DFT results

[r2SCAN+rVV10 with HSE06 band edges] hexagonal Hf(10-10) contact on orthorhombic MgSiN2(100) (remark: this method failed a lab check: a barrier's change between two metals on one substrate): n-SBH = 2.76 eV, p-SBH = 2.83 eV
[r2SCAN with HSE06 band edges] Ti on Cd2SeTe(001) (remark: this method failed a lab check: a barrier's change between two contacts on one III–V crystal; this method failed a lab check: a barrier's change between two nitrides or other such compounds on Si or Ge): n-SBH = -0.0854 eV, p-SBH = 1.18 eV
[r2SCAN+rVV10 with HSE06 band edges] 3C-Ag(111) contact on rhombohedral Ga2O3(0001) (remark: this method failed a lab check: a barrier's change between two metals on one substrate): n-SBH = 1.75 eV, p-SBH = 2.88 eV
[r2SCAN with HSE06 band edges] WC on InAs(110) (remark: this method failed a lab check: a barrier's change between two contacts on one III–V crystal; this method failed a lab check: a barrier's change between two nitrides or other such compounds on Si or Ge): n-SBH = -0.632 eV, p-SBH = 0.881 eV
[r2SCAN+rVV10 with HSE06 band edges] full-Heusler Co2FeAl(100) contact on orthorhombic Sr3Sn2O7(100) (remark: this method failed a lab check: a barrier's change between two metals on one substrate): n-SBH = 0.189 eV, p-SBH = 3.94 eV
[r2SCAN with HSE06 band edges] RhGe on CdS(000-1) (remark: this method failed a lab check: a barrier's change between two contacts on one III–V crystal; this method failed a lab check: a barrier's change between two nitrides or other such compounds on Si or Ge): n-SBH = 0.561 eV, p-SBH = 1.60 eV
[r2SCAN+rVV10 with HSE06 band edges] 3C-Ag(110) contact on orthorhombic CaB2O4(001) (remark: this method failed a lab check: a barrier's change between two metals on one substrate): n-SBH = 3.01 eV, p-SBH = 4.21 eV
[r2SCAN+rVV10 with HSE06 band edges] hexagonal MnSb(10-11) contact on hexagonal MgTe(10-10) (remark: this method failed a lab check: a barrier's change between two metals on one substrate): n-SBH = 1.36 eV, p-SBH = 1.75 eV